* amorphous SiO2 with 4.1 OH per nm², carrying the product of O-H* + Mo(PhEt)2 → O-Mo(PhEt)(PhEt·H)*, reaction Mo(PhEt)(PhEt·H)* + H2 → Mo(PhEt·H)(H2)* + PhEt (with the co-reactant's H-H bond parted), 1.45 nm² cell: r2SCAN+rVV10 (remark: a structure isn't fully relaxed; one patch of a glass that a learned potential made; the precursor's own reaction is doubtful; the slab has a lower form) r(Mo–H) for the bond formed, product structure 1.79 Å